{"formula": "ZrC", "sg": "Fm-3m", "case": "In on Zr's site", "xc": "r²SCAN", "QTAIM atomic charge q(In) [e]": 1.33, "magnetic moment on the In atom [μB]": 0, "trace of the relaxation volume tensor [Å3]": 2.1, "nearest In–C separation [Å]": 2.43}
{"formula": "hydroxylated bixbyite In2O3(111), with 3.4 bridging OH per nm²", "case": "surface In atom (bonded to 5 O; 1.5 Å below the adsorbate-free surface's top heavy atom) beside reacted Hf(NEtMe)4 (turned into C12H33HfN4 (with H from the slab, on O)), coverage 0.56 per nm²", "xc": "r²SCAN on r²SCAN+rVV10 geometries", "remark": "other products may be lower; less sure, as electrons probably drifted into a level that the hole pulls down", "final-state Bader charge of In, including the core-hole charge [e]": 2.25}